Simulation summary

harmonic transition-state theory on rev-vdW-DF2 run on the reaction CoH(PF3)4* → CoH(PF3)3* + PF3* on Si-terminated CoSi2(111) precovered with 8.1 H per nm², 1.49 nm² cell (remark: this method missed its lab check on clean surfaces' barriers; the layer has a lower arrangement that the search missed; only an estimate, as no saddle converged; may be too fast, as any rise to the separated fragments isn't counted) finished: 200 °C forward rate constant, log10(k/s⁻¹) = -4.5, 300 °C forward rate constant, log10(k/s⁻¹) = -1.6, 400 °C forward rate constant, log10(k/s⁻¹) = 0.5, log10 of the reactive uptake coefficient at 300 °C, excluding site blocking by the layer = -13.1